PET-OMat-S (machine-learned potential) run on Hf3TiN4 [Pm-3m] finished: formation enthalpy = -1.79 eV atom⁻¹
PBE run on La2ScAlO6 [R-3, #148] finished: formation enthalpy = -3.38 eV atom⁻¹
rev-vdW-DF2 run on Ta5NbC6 [Pmmm] (remark: doubtful: it includes the strain energy of another functional's geometry) finished: formation enthalpy = -0.69 eV atom⁻¹
AM05 run on multilayer Ti3C2 MXene (remark: doubtful: it includes the strain energy of another functional's geometry) finished: formation enthalpy = -0.73 eV atom⁻¹
SevenNet-l3i5 (machine-learned potential) run on KCuI3 [P63/mmc, #194] finished: formation enthalpy = -0.71 eV atom⁻¹
PBEsol run on SnMgSi2O6 [C2/c, #15] finished: formation enthalpy = -2.52 eV atom⁻¹
PBE run on Ag2ClBr [Imma, #74] finished: formation enthalpy = -0.41 eV atom⁻¹
r2SCAN+rVV10 run on Bi5Sb3Se12 [Pm, #6] (remark: doubtful: it includes the strain energy of another functional's geometry) finished: formation enthalpy = -0.37 eV atom⁻¹